a (11-20)-oriented NaIBr2 surface (No. 194) (slab thickness = 11.5 Å) was studied in SCAN+rVV10, where its electron affinity equals 4.46 eV.

Within r2SCAN+D3(BJ), a (001)-oriented tetragonal yttrium niobate surface (slab thickness = 10.9 Å) is found to have an electron affinity of 3.40 eV.

Within vdW-DF3-opt2, a nanosheet of AuHS (No. 39) (3 ML) is found to have an electron affinity of 3.18 eV.

Within DFT (PBEsol), a (001)-oriented Ca5Se4Te surface (No. 87) (slab thickness = 11.9 Å) is found to have an electron affinity of 2.87 eV.